Simulation summary

- Cd$_{3}$AgCa$_{2}$As$_{4}$ (P$\bar{3}$m1): r2SCAN, with faces that a learned potential relaxed and DFT didn't formation energy of a 5 nm nanoparticle from MLIP-relaxed slabs (no DFT relaxation) -0.519 eV per atom
- ordered Ge$_{0.2}$Si$_{0.8}$P (P4$_{2}$/m): r2SCAN, with faces that a learned potential relaxed and DFT didn't formation energy of a 5 nm nanoparticle from MLIP-relaxed slabs (no DFT relaxation) 0.006 eV per atom
- Nb$_{4}$Ca$_{3}$CsO$_{13}$ (Pmc2$_{1}$): r2SCAN, with faces that a learned potential relaxed and DFT didn't formation energy of a 5 nm nanoparticle from MLIP-relaxed slabs (no DFT relaxation) -2.978 eV per atom
- diamond cubic Si (Fd-3m): r2SCAN, with faces that a learned potential relaxed and DFT didn't formation energy of a 5 nm nanoparticle from MLIP-relaxed slabs (no DFT relaxation) 0.273 eV per atom
- lanthanum monogermanide (Cmcm): r2SCAN, with faces that a learned potential relaxed and DFT didn't formation energy of a 5 nm nanoparticle from MLIP-relaxed slabs (no DFT relaxation) -0.712 eV per atom
- TaLiO$_{2}$ (R$\bar{3}$m): r2SCAN, with faces that a learned potential relaxed and DFT didn't formation energy of a 5 nm nanoparticle from MLIP-relaxed slabs (no DFT relaxation) -2.415 eV per atom
- ordered Mg$_{0.625}$Hg$_{0.375}$ (P6$_{3}$/mcm), face: (0 0 1): r2SCAN, with faces that a learned potential relaxed and DFT didn't formation energy of a 5 nm nanoparticle from MLIP-relaxed slabs (no DFT relaxation) -0.086 eV per atom
- CsIrO3 (P63/mmc): r2SCAN, with faces that a learned potential relaxed and DFT didn't formation energy of a 5 nm nanoparticle from MLIP-relaxed slabs (no DFT relaxation) -1.122 eV per atom
- TlFeNi$_{2}$ (P4/nmm): r2SCAN, with faces that a learned potential relaxed and DFT didn't formation energy of a 5 nm nanoparticle from MLIP-relaxed slabs (no DFT relaxation) 0.303 eV per atom
- K2NaCrF6 (Fm-3m): r2SCAN+U, with faces that a learned potential relaxed and DFT didn't formation energy of a 5 nm nanoparticle from MLIP-relaxed slabs (no DFT relaxation) -3.089 eV per atom
- Gd2O3 (P63mc), face: (0 0 1): r2SCAN+rVV10, with faces that a learned potential relaxed and DFT didn't formation energy of a 5 nm nanoparticle from MLIP-relaxed slabs (no DFT relaxation) -3.572 eV per atom
- Ni9Be3Si4 (P4/mmm): r2SCAN, with faces that a learned potential relaxed and DFT didn't formation energy of a 5 nm nanoparticle from MLIP-relaxed slabs (no DFT relaxation) -0.320 eV per atom
- Sr$_{4}$LiB$_{3}$N$_{6}$ (Im$\bar{3}$m): PBEsol, with faces that a learned potential relaxed and DFT didn't formation energy of a 5 nm nanoparticle from MLIP-relaxed slabs (no DFT relaxation) -1.011 eV per atom
- LiNbO3-type gallium ferrite: r2SCAN+U, with faces that a learned potential relaxed and DFT didn't formation energy of a 5 nm nanoparticle from MLIP-relaxed slabs (no DFT relaxation) -1.781 eV per atom
- BaLa2ZnO5 (I4/mcm), face: (0 0 1): r2SCAN, with faces that a learned potential relaxed and DFT didn't formation energy of a 5 nm nanoparticle from MLIP-relaxed slabs (no DFT relaxation) -2.925 eV per atom
- monoclinic nickel diphosphide: r2SCAN, with faces that a learned potential relaxed and DFT didn't formation energy of a 5 nm nanoparticle from MLIP-relaxed slabs (no DFT relaxation) -0.222 eV per atom
- V$_{10}$Ta$_{3}$S$_{24}$ (Cm): r2SCAN, with faces that a learned potential relaxed and DFT didn't formation energy of a 5 nm nanoparticle from MLIP-relaxed slabs (no DFT relaxation) -1.043 eV per atom
- Sc$_{4}$KO$_{6}$ (P2$_{1}$/m): r2SCAN, with faces that a learned potential relaxed and DFT didn't formation energy of a 5 nm nanoparticle from MLIP-relaxed slabs (no DFT relaxation) -3.285 eV per atom
- ordered Ga$_{0.5}$Al$_{0.5}$As (P6$_{3}$mc): r2SCAN+rVV10, with faces that a learned potential relaxed and DFT didn't formation energy of a 5 nm nanoparticle from MLIP-relaxed slabs (no DFT relaxation) -0.339 eV per atom
- Ti$_{3}$Zr$_{2}$N$_{6}$ (C2/m): PBEsol, with faces that a learned potential relaxed and DFT didn't formation energy of a 5 nm nanoparticle from MLIP-relaxed slabs (no DFT relaxation) -1.559 eV per atom
- Nb$_{3}$In$_{4}$O$_{6}$ (P$\bar{6}$m2): r2SCAN+rVV10, with faces that a learned potential relaxed and DFT didn't formation energy of a 5 nm nanoparticle from MLIP-relaxed slabs (no DFT relaxation) -1.798 eV per atom
- lead(II) sulfide (C2/m): r2SCAN+rVV10, with faces that a learned potential relaxed and DFT didn't formation energy of a 5 nm nanoparticle from MLIP-relaxed slabs (no DFT relaxation) -0.537 eV per atom
- Nb13N16 (Pm-3n): r2SCAN, with faces that a learned potential relaxed and DFT didn't formation energy of a 5 nm nanoparticle from MLIP-relaxed slabs (no DFT relaxation) -1.025 eV per atom
- Sc$_{3}$CaSiAs (P4/nmm): r2SCAN, with faces that a learned potential relaxed and DFT didn't formation energy of a 5 nm nanoparticle from MLIP-relaxed slabs (no DFT relaxation) -0.698 eV per atom
- Sr5Si2IF (I4/mcm), face: (0 0 1): r2SCAN, with faces that a learned potential relaxed and DFT didn't formation energy of a 5 nm nanoparticle from MLIP-relaxed slabs (no DFT relaxation) -1.150 eV per atom
- Ti$_{5}$N$_{6}$ (Cmmm): r2SCAN, with faces that a learned potential relaxed and DFT didn't formation energy of a 5 nm nanoparticle from MLIP-relaxed slabs (no DFT relaxation) -1.615 eV per atom